Simulation summary

According to hybrid DFT (HSE06), NaTcPO5 in P321 has a net magnetization of 0.00 Bohr magnetons per atom.
According to DFT (r2SCAN), W4Fe4Si3As in P-43m has a shear modulus of elasticity of 126 GPa and an E-modulus of 323 GPa.